compound & symmetry & method & result \\
\hline
TlAsO3 & R-3 & r²SCAN+rVV10 & shear modulus 32.0 GPa; Young's modulus 76.8 GPa; Poisson ratio 0.20; density 6.99 g/cm³; hydrostatic bulk modulus 19.4 GPa; universal anisotropy index 6.1 \\
LaMg14Ni & Amm2 & DFT (r2SCAN) & plasma frequency 3.74 eV; rms Fermi velocity 5.13 ×10⁵ m/s; resistivity times mean free path 19.6 ×10⁻¹⁶ Ω m²; lowest plasma frequency 2.92 eV; highest plasma frequency 4.32 eV; resistivity times mean free path along best axis 15.7 ×10⁻¹⁶ Ω m² \\
Y3SbTe2 & Immm & r²SCAN+rVV10 & energy of formation -1.54 eV/atom \\
Mg2RhAu4 & I4/mmm & DFT (r2SCAN) & mean Bader basin volume (Mg) 5.9 Å³; mean Bader basin volume (Rh) 19.2 Å³; mean Bader basin volume (Au) 23.8 Å³ \\
Hf2PS2 & R-3m & r²SCAN+rVV10 & nearest neighbours (Hf–S) 2.54 Å; nearest neighbours (Hf–P) 2.61 Å \\
Ba2PdNbO6 & Fm-3m & DFT (r2SCAN) & reflectance (450 nm) 18 %; reflectance (550 nm) 16 %; reflectance (633 nm) 12 %; reflectance (650 nm) 11 % \\
K2CaCu2Cl6 & C2/m & r²SCAN+rVV10 & mean Bader basin volume (K) 22.5 Å³; mean Bader basin volume (Ca) 12.9 Å³; mean Bader basin volume (Cu) 15.7 Å³; mean Bader basin volume (Cl) 32.7 Å³ \\
Ag7NbS6 & Pc & hybrid DFT (HSE06) & calculated band gap 1.76 eV \\
Ba2Fe2O5 & Imma & r²SCAN+U & bulk modulus 113 GPa \\
Mg2CuAu9 & P4/mmm & DFT (r2SCAN) & interband ε2 (3 eV) 10; interband ε2 (5 eV) 4.5 \\
Fe2CoInN & P4/mmm & DFT (r2SCAN) & shear modulus 86.5 GPa; Young's modulus 225 GPa; Poisson ratio 0.30; density 8.54 g/cm³; hydrostatic bulk modulus 185 GPa; universal anisotropy index 0.26 \\
indium(III) selenide (In2Se3) & R-3c & r²SCAN+rVV10 & reflectance (450 nm) 40 %; reflectance (550 nm) 37 %; reflectance (633 nm) 32 %; reflectance (650 nm) 32 % \\